Computed values

Within HISS+SOC, Sc4Nb4Sn3Ge (I4mm) is found to have a density of states within about 0.4 eV of the Fermi level of 0.627 states/eV per atom.
VS2 (P42/mnm) was studied in r²SCAN+D3(BJ), where its density of states within about 0.4 eV of the Fermi level equals 0.772 states/eV per atom.
Pd6CuNiZn4 (I4/mmm) was studied in DFT-r2SCAN (remark: doubtful: a missing or small moment may come from starting with too little spin, or none), where its density of states within about 0.4 eV of the Fermi level equals 0.545 states/eV per atom, its highest zone-centre vibration of the computed cell equals 227.9 cm⁻¹ and its energy of mixing from Pd3CuZn2 and Pd3NiZn2 in the P4/mmm structure equals 9.377 meV/atom.
Within BEEF-vdW, Ti5MoN6 (P-62m) is found to have a density of states within about 0.4 eV of the Fermi level of 0.468 states/eV per atom, a spin polarisation near the Fermi level of 9.13 % and a largest spin moment on one atom of 0.615 μB.
Within DFT (LDA), CdO (Fm-3m) is found to have a density of states within about 0.4 eV of the Fermi level of 0.305 states/eV per atom.
Hf2TiPt9 (P-3m1) ((0001) biaxial strain, ε = -0.75%) was studied in r²SCAN+rVV10, where its density of states within about 0.4 eV of the Fermi level equals 0.410 states/eV per atom, its energy relative to the unstrained cell equals 2.884 meV/atom and its mean in-plane stress, positive in tension equals -3.993 GPa.
In4AuAs5 (Imm2) was studied in DFT-HSE06, where its density of states within about 0.4 eV of the Fermi level equals 0.304 states/eV per atom.
Sc2Sb (P4/nmm) was studied in BLYP, where its density of states within about 0.4 eV of the Fermi level equals 0.892 states/eV per atom.
Within rSCAN, Sr3TiAl2O9 (P-3m1) ((0001) biaxial strain, ε = -1%) is found to have a density of states within about 0.4 eV of the Fermi level of 0.535 states/eV per atom.
Within r²SCAN+SOC, K2AuCl4 (P4/mmm) (remark: doubtful: a missing or small moment may come from starting with too little spin, or none) is found to have a density of states within about 0.4 eV of the Fermi level of 0.341 states/eV per atom.
Within rev-vdW-DF2, Fe3N2 (I4/mmm) (+1.5% uniaxial strain along [100], other dimensions held) (remark: not the ground state) is found to have a density of states within about 0.4 eV of the Fermi level of 1.193 states/eV per atom and a largest spin moment on one atom of 2.502 μB.
La2W4SiGe3C2 (I4mm) ([110] axis strained uniaxially by -0.8%) was studied in revTPSS, where its density of states within about 0.4 eV of the Fermi level equals 0.452 states/eV per atom.
HfTaNbAu (I4/mmm) was studied in DFT-PBEsol, where its density of states within about 0.4 eV of the Fermi level equals 0.845 states/eV per atom, its shear modulus (Hill average) equals 58.01 GPa, its Young's modulus (Hill average) equals 156.8 GPa, its highest zone-centre vibration of the computed cell equals 218.1 cm⁻¹, its energy of mixing from Ta2NbAu and Hf2NbAu in the P4/mmm structure equals -6.421 meV/atom and its Poisson's ratio (Hill average) equals 0.352.
Within DFT-HSE06, La4Ir4NiPd (C2/m) is found to have a density of states within about 0.4 eV of the Fermi level of 0.428 states/eV per atom and a highest zone-centre vibration of the computed cell of 254.4 cm⁻¹.
Within rVV10, WTiMo2Te8 (Pmm2) (under 0.5 GPa) is found to have a density of states within about 0.4 eV of the Fermi level of 0.489 states/eV per atom.
Within optB86b-vdW, Au3Sn6BiSb2 (C2/m) is found to have a density of states within about 0.4 eV of the Fermi level of 0.473 states/eV per atom.
Within HISS, InGa2 (C2/m) is found to have a density of states within about 0.4 eV of the Fermi level of 0.360 states/eV per atom.
Rh4NiRuAl6 (I4/mmm) was studied in TPSS, where its density of states within about 0.4 eV of the Fermi level equals 0.310 states/eV per atom.
TaNiCoCu3 (R3m) was studied in r²SCAN+rVV10, where its density of states within about 0.4 eV of the Fermi level equals 0.697 states/eV per atom and its energy of mixing from TaNiCu4 and TaNiCo4 in the F-43m structure equals 71.92 meV/atom.
Within DFT-PBEsol, LaCeNi2O6 (R32) (remark: doubtful: the average over energy may be far from the value at the Fermi level itself, and can even change the other way) is found to have a density of states within about 0.4 eV of the Fermi level of 1.262 states/eV per atom.
Within r²SCAN+rVV10, NiSn (P6_3/mmc) is found to have a density of states within about 0.4 eV of the Fermi level of 0.483 states/eV per atom.
PtRh (R-3m) was studied in r²SCAN+SOC, where its density of states within about 0.4 eV of the Fermi level equals 1.446 states/eV per atom.
cubic perovskite SrWO3 was studied in DFT-PBEsol, where its density of states within about 0.4 eV of the Fermi level equals 0.325 states/eV per atom and its highest zone-centre vibration of the computed cell equals 753.0 cm⁻¹.
Within r²SCAN+SOC, Zr4Ga3Si5 (Cm) is found to have a density of states within about 0.4 eV of the Fermi level of 0.339 states/eV per atom.
Sc3Ti2GaCo6 (Immm) was studied in DFT-PBEsol, where its density of states within about 0.4 eV of the Fermi level equals 0.637 states/eV per atom, its spin polarisation near the Fermi level equals 19.04 %, its shear modulus (Hill average) equals 61.84 GPa, its Young's modulus (Hill average) equals 163.4 GPa, its highest zone-centre vibration of the computed cell equals 326.2 cm⁻¹ and its largest spin moment on one atom equals 0.448 μB.
SrCdCu4O6 (Pmm2) ((001) biaxial strain, ε = +3.6%) was studied in DFT-HSE06, where its density of states within about 0.4 eV of the Fermi level equals 0.231 states/eV per atom, its energy relative to the unstrained cell equals 23.75 meV/atom and its mean in-plane stress, positive in tension equals 8.463 GPa.
Within DFT (LDA), Fe2Al3 (I4/mmm) is found to have a density of states within about 0.4 eV of the Fermi level of 0.941 states/eV per atom and a largest spin moment on one atom of 0.001 μB.
ZrTa2C (C2/m) was studied in TM, where its density of states within about 0.4 eV of the Fermi level equals 0.532 states/eV per atom.
Within DFT-PBEsol, Sc4SiGe3 (Cm) is found to have a density of states within about 0.4 eV of the Fermi level of 0.514 states/eV per atom, a shear modulus (Hill average) of 66.52 GPa, a Young's modulus (Hill average) of 163.6 GPa, a highest zone-centre vibration of the computed cell of 342.5 cm⁻¹, an energy of mixing from ScSi and ScGe in the Cmcm structure of 4.388 meV/atom and a Poisson's ratio (Hill average) of 0.230.
Within TM, Zr2N (Pnnm) is found to have a density of states within about 0.4 eV of the Fermi level of 0.503 states/eV per atom.
Within DFT-HSE06, Ta2ZrSi3C6 (P3m1) is found to have a density of states within about 0.4 eV of the Fermi level of 0.261 states/eV per atom.
Within HSE06+D3(BJ), Ti2Te5Se (Pm) is found to have a density of states within about 0.4 eV of the Fermi level of 0.229 states/eV per atom and an energy of mixing from TiSe3 and TiTe3 in the P21/m structure of -0.931 meV/atom.